CH3CHI adsorbed on Ru(0001) precovered with 2.9 CH2CHCH2 per nm², 1.02 nm² cell
functional: rev-vdW-DF2
remark: an adsorbed state may be short-lived
nearest-neighbour C_ads–Ru_surf distance: 2.10 angstrom
nearest-neighbour I_ads–Ru_surf distance: 2.73 angstrom
C–H bond length in the adsorbate: 1.10 angstrom
intra-adsorbate C–C bond length: 1.52 angstrom
C–I bond length in the adsorbate: 2.32 angstrom

CO adsorbed on Ru/Si-terminated CsCl-type RuSi(110) precovered with 12.3 O per nm², 0.97 nm² cell
functional: rev-vdW-DF2
remark: the surface itself rearranges; the layer rearranges into a lower form than its reference; the search may have missed a lower arrangement of the layer; may include a further rebuilding of the surface
nearest-neighbour C_ads–Ru_surf distance: 1.88 angstrom
C–O bond length in the adsorbate: 1.16 angstrom